Simulation summary

| Compound | Symmetry | Method | Formation energy per atom [eV/atom] |
|---|---|---|---|
| CaSb3 | P-1 | r2SCAN+rVV10 | -0.53 |
| Ge$_3$Pt$_2$Y$_3$ | Cmcm, #63 | r²SCAN | -1.17 |
| AuRhZn$_4$ | Immm, #71 | r²SCAN | -0.26 |
| Rb3K3PbI8 | R-3m | r2SCAN+rVV10 | -1.50 |
| K$_4$Np$_3$O$_{12}$Sr | Im$\bar{3}$m, #229 | r²SCAN | -2.90 |
| Au$_3$Cu$_4$Zn$_4$ | Immm, #71 | r²SCAN | -0.08 |
| TiTeSe | C2/m | r2SCAN+rVV10 | -1.07 |
| Au$_3$Ba$_7$Sr | Cm, #8 | r2SCAN+rVV10 | -0.42 |
| LaAg3 | P63/mmc | r²SCAN | -0.19 |
| I$_4$LiRbSr | P2$_1$/m, #11 | r2SCAN+rVV10 | -1.70 |
| Ba$_4$CaCu$_2$F$_{28}$Fe$_4$ | C2, #5 | r2SCAN+U | -3.02 |
| GeSbSr$_4$ | C2/c, #15 | r²SCAN | -0.78 |
| As$_4$Ca$_2$FeNi$_3$ | P$\bar{4}$m2, #115 | r²SCAN | -0.68 |
| C$_8$H$_{10}$Br$_3$Cu$_2$NO$_2$ | P$\bar{1}$, #2 | r2SCAN+rVV10 | -0.28 |
| NaAc(CO3)2 | Pmc21 | r²SCAN | -2.33 |
| BiGa$_4$Sb$_2$Te | I$\bar{4}$2m, #121 | r2SCAN+rVV10 | -0.09 |
| Mn2Ru | Cmcm | r²SCAN | -0.13 |
| GaPd$_4$Sr$_2$Zn$_3$ | P$\bar{4}$m2, #115 | r²SCAN | -0.63 |
| AuCl$_6$F$_2$ | P$\bar{1}$, #2 | r2SCAN+rVV10 | -0.49 |
| O$_6$PtSnSr$_2$ | P2$_1$/c, #14 | r²SCAN | -2.07 |
| Rh$_2$SbSn | Pmn2$_1$, #31 | r²SCAN | -0.55 |
| AlBa$_2$C$_4$LiN$_8$ | P2$_1$2$_1$2$_1$, #19 | r²SCAN | -0.82 |
| ytterbium disilicide (YbSi$_2$) | P6/mmm, #191 | r²SCAN | -0.53 |
| CoZn6 | Cmmm | r²SCAN | -0.01 |